Mg2Au9Zn [No. 123]
functional: DFT-r2SCAN
a-axis length: 4.077 angstrom
cell length c: 12.31 angstrom

Sc4C2F3, N_C in a sheet, 1 in 8
functional: DFT-r2SCAN
a-axis length: 3.281 angstrom
thickness between the outermost atoms: 10.27 angstrom
average bond length at the dopant site (6 nearest neighbors): 2.241 angstrom
relative variation of the area per atom: -0.187 %

Zr4AuIn3 [P4/mmm]
functional: DFT-r2SCAN
a-axis length: 3.142 angstrom
cell length c: 17.27 angstrom

LaNiSiN [No. 129]
functional: DFT-r2SCAN
a-axis length: 3.827 angstrom
cell length c: 8.325 angstrom
ρ: 6.528 g/cm3
average nearest-neighbor distance ⟨d_NN⟩: 2.078 angstrom
min. internuclear distance: 1.770 angstrom

Nb5Mo3 [P4/mmm]
functional: DFT-r2SCAN
a-axis length: 3.232 angstrom
cell length c: 13.02 angstrom
ρ: 9.185 g/cm3
average nearest-neighbor distance ⟨d_NN⟩: 2.775 angstrom
min. internuclear distance: 2.765 angstrom

FrIBrCl [No. 160]
functional: DFT-r2SCAN
a-axis length: 6.579 angstrom
cell length c: 12.79 angstrom

Ti3Fe2Cu [P4/mmm]
functional: DFT-r2SCAN
a-axis length: 2.938 angstrom
cell length c: 9.198 angstrom
ρ: 6.668 g/cm3
average nearest-neighbor distance ⟨d_NN⟩: 2.562 angstrom
mean bond length at the Ti site for 8-fold coordination: 2.583 angstrom

LaPdHg [P31m]
functional: DFT-r2SCAN
a-axis length: 7.822 angstrom
cell length c: 4.039 angstrom

ordered Sn0.5Ge0.5Se0.25Te0.75 [No. 6]
functional: r²SCAN+rVV10
a-axis length: 4.705 angstrom
b lattice parameter: 4.187 angstrom
cell length c: 11.78 angstrom
ρ: 6.044 g/cm3
average nearest-neighbor distance ⟨d_NN⟩: 2.725 angstrom
mean Se NN distance: 2.515 angstrom

hexagonal Mn3Ge, Ir_Ge, 1 in 6
functional: DFT-r2SCAN
a-axis length: 5.409 angstrom
cell length c: 4.385 angstrom
average bond length at the dopant site (12 nearest neighbors): 2.713 angstrom
per-atom volume change ΔV/V_0: -1.191 %

PtB [R-3m], Cl substituting for B, 1 in 14
functional: DFT-r2SCAN
a-axis length: 3.205 angstrom
cell length c: 16.86 angstrom
average bond length at the dopant site (7 nearest neighbors): 2.637 angstrom
per-atom volume change ΔV/V_0: 7.503 %

zinc-blende aluminum phosphide [No. 216], Br_P, 3.7% Br
functional: DFT-r2SCAN
a-axis length: 5.490 angstrom
average bond length at the dopant site (4 nearest neighbors): 2.726 angstrom
per-atom volume change ΔV/V_0: 0.607 %

Ba2MgAu4Ge3 [No. 21], In_Ge (5-fold site), 1 in 9
functional: DFT-r2SCAN
a-axis length: 6.579 angstrom
b lattice parameter: 6.558 angstrom
cell length c: 10.85 angstrom
average bond length at the dopant site (5 nearest neighbors): 2.835 angstrom
per-atom volume change ΔV/V_0: 1.316 %

CsMg2Cd2As3 [No. 99]
functional: DFT-r2SCAN
a-axis length: 4.505 angstrom
cell length c: 10.84 angstrom

Ba2AgO4 [No. 139]
functional: DFT-r2SCAN
a-axis length: 4.164 angstrom
cell length c: 13.05 angstrom
ρ: 6.553 g/cm3
average nearest-neighbor distance ⟨d_NN⟩: 2.222 angstrom
min. internuclear distance: 2.047 angstrom

La3CuSiS7 [No. 173], In_Si, 1 in 4
functional: DFT-r2SCAN
a-axis length: 10.34 angstrom
cell length c: 5.930 angstrom
average bond length at the dopant site (4 nearest neighbors): 2.436 angstrom
per-atom volume change ΔV/V_0: 0.921 %